Computed values

[r²SCAN+rVV10] (001)-oriented SrVO3/P4mm-KNbO3/SrVO3 heterostructure with VO2-terminated electrodes under short-circuit boundary conditions, 17 cation planes thick, ending in KO, cubic perovskite SrVO3 strained to fit the film, abrupt single-domain model, at the interface that the polarization points away from (remark: not checked against measurements): area-normalised count of contacts from film potassium to electrode vanadium = 25.4 per nm², smallest interatomic separation between film-side K and electrode-side V = 3.34 Å, mean contact distance between the film's potassium and the electrode's vanadium atoms = 3.34 Å, area-normalised count of contacts from film potassium to electrode strontium = 6.3 per nm², smallest interatomic separation between film-side K and electrode-side Sr = 3.68 Å, mean contact distance between the film's potassium and the electrode's strontium atoms = 3.68 Å